Calculated properties

1. alpha-Al2O3 (space group R-3c), Si on Al's site next to a vacancy of Al, charge +1, spin 3/2, about C3 symmetry, nucleus: Al with 6 O at 1.82 to 2.00 Å, 1.93 Å from the atom with the most spin, mean of 3 alike: PBEsol on HSE06 geometries (remark: the ground state is unsure; the isotropic part lacks core polarization) isotropic hyperfine parameter a for ²⁷Al -6.55 MHz, b(²⁷Al) = (A∥ − A_iso)/2 0.30 MHz
2. wurtzite AlN (space group P63mc), O on N's site next to a vacancy of N, charge -1, spin 1/2, about Cs symmetry, nucleus: Al with 2 N at 2.01 to 2.02 Å and 1 Al at 2.61 Å, with the most spin: PBEsol on HSE06 geometries (remark: the isotropic part lacks core polarization) isotropic hyperfine parameter a for ²⁷Al 6.07 MHz, b(²⁷Al) = (A∥ − A_iso)/2 16.1 MHz